Simulation summary

According to r2SCAN, CaLa5Y4 (P4/mmm) has a shear modulus of 19.1 GPa, a Young's modulus of 46.9 GPa, a Poisson ratio of 0.23, a density of 4.88 g/cm³, a hydrostatic bulk modulus of 28.6 GPa and a universal anisotropy index of 1.5.
At the r2SCAN level, CaPt3P (#99) shows a shear modulus of 59.6 GPa, a Young's modulus of 159 GPa, a Poisson ratio of 0.33, a density of 12.5 g/cm³, a hydrostatic bulk modulus of 155 GPa and a universal anisotropy index of 0.15.
According to r²SCAN+rVV10, Cs2Sc2ZrS6 (C2/m) has a shear modulus of 25.4 GPa, a Young's modulus of 63.9 GPa, a Poisson ratio of 0.26, a density of 3.55 g/cm³, a hydrostatic bulk modulus of 43.8 GPa and a universal anisotropy index of 1.0.
At the r2SCAN level, ordered Sr0.25Ca0.75Pd (#123) shows a shear modulus of 21.1 GPa, a Young's modulus of 56.4 GPa, a Poisson ratio of 0.34, a density of 5.84 g/cm³, a hydrostatic bulk modulus of 57.0 GPa and a universal anisotropy index of 0.09.